First-principles data

- Rb$_2$KBP$_2$ (space group I4/mmm): PET-OMat-S (machine-learned potential) (remark: doubtful: the cell is unstable against strain in DFT) C$_{11}$ 22.33 GPa, C$_{12}$ 5.61 GPa, C$_{13}$ 12.91 GPa, C$_{33}$ 45.98 GPa, C$_{44}$ -44.19 GPa
- TlZnCsF$_4$ (space group I4mm), +1% [001] uniaxial strain: MGGAC calculated bandgap 4.53 eV
- ordered W$_{0.5}$Mo$_{0.5}$ (space group C2/m), cell parameters taken from TaMo: HSE06 hybrid DFT calculated bandgap 0.00 eV
- NbFe2In (space group Fm-3m), -1% biaxial strain in the (110) plane: r2SCAN meta-GGA calculated E$_g$^dir 0.232 eV
- Ga$_3$Al$_3$Ni$_4$Mo$_2$ (space group I4/mmm): GGA-PBEsol E$_{form}$ -0.37 eV/atom
- Mo$_3$WSSe$_7$ (space group P3m1), P = 1.5 GPa: GW (G0W0 from r2SCAN) calculated bandgap 0.98 eV
- SrGeAs$_2$O$_8$ (space group C2/m): HSE06 hybrid DFT calculated E$_g$^dir 5.093 eV
- Bi$_3$AlGa$_2$ (space group Pmm2), cell parameters taken from Ga$_2$AlSb$_3$: r2SCAN+rVV10 D(E) averaged from about 0.4 eV below to about 0.4 eV above E$_F$ 0.047 states/eV per atom
- NbNi2 (space group P6/mmm): BEEF-vdW (remark: without LO-TO splitting) ω$_{max}$(Γ) 265 cm^-1
- Na3O4F (space group I4/mmm): r2SCAN meta-GGA cell volume per atom 11.9 Å³/atom
- Au$_2$BaSi$_2$ (space group I4/mmm): GGA-PBEsol E$_{form}$ -0.52 eV/atom
- ordered Mg$_{0.75}$Zn$_{0.25}$O (space group Pm$\bar{3}$m), -3% [111] uniaxial strain: rigid-ion Morse (force field) total energy per atom referenced to zero strain 7.103 meV per atom, longitudinal stress in uniaxial tension (+) or compression (−) -7.896 GPa
- Ga$_2$Cu$_3$ScO$_6$ (space group P$\bar{3}$m1), cell parameters taken from ScCu$_3$In$_2$O$_6$: HSE06 hybrid DFT calculated bandgap 1.60 eV
- Sn$_2$AuCo (space group P$\bar{3}$m1): AM05 D(E) averaged from about 0.2 eV below to about 0.2 eV above E$_F$ 0.582 states/eV per atom, average v$_F$ 5.903 10⁵ m/s
- Ca$_2$H$_3$Br (space group P$\bar{3}$m1): r2SCAN+D3(BJ) average ε$_∞$ 4.426, mean long-wavelength refractive index 2.104, birefringence (n$_e$ − n$_o$) -0.127
- V4NiZn (space group P4/mmm): GGA-PBEsol cell volume per atom 12.5 Å³/atom
- HfZrLi2 (space group P4mm): r2SCAN+SOC E$_{form}$ 0.10 eV/atom
- AgPd (space group Fddd): vdW-DF3-opt1 cell volume per atom 15.8 Å³/atom
- corundum-type In$_2$S$_3$, under biaxial strain of -3% in the (11$\bar{2}$0) plane, other dimensions fixed: GGA-PBEsol lowest zone-center optical phonon frequency (negative if imaginary) 61.17 cm^-1
- GaLiSSe (space group I2$_1$2$_1$2$_1$), biaxially strained by -1% in the (010) plane: HSE06 hybrid DFT lattice strain perpendicular to the (010) planes 0.968 %
- AgLi$_5$Sb$_2$O$_8$ (space group P$\bar{4}$): HSE06 hybrid DFT cell volume per atom 12.0 Å³/atom
- Ga$_2$In$_2$AsSbP$_2$ (space group Pm), P = 0.5 GPa: HSE06 hybrid DFT lowest zone-center optical phonon frequency (negative if imaginary) 49.18 cm^-1
- Pd$_8$Pt$_2$NbTa (space group C2/m): r2SCAN meta-GGA average bond length from Nb to its 12 closest atoms 2.765 Å, average bond length from Ta to its 12 closest atoms 2.761 Å
- Al$_2$Pd$_3$ (space group I4/mmm): r2SCAN meta-GGA E$_{form}$ -0.86 eV/atom